Calculated properties

bilayer of H-MoSTe (S-Mo-Te from the bottom) on H-MoSTe (Te-Mo-S from the bottom) in AbA CbC stacking, site letters run upward through the stack, cations lowercase and anions uppercase / HSE06-D3(BJ) on r2SCAN+rVV10 geometries (remark: not checked against measurements; sensitive to the layer spacing, which this method didn't relax) / relative stacking energy (AbA BaB set to zero) -19.46 meV per unit cell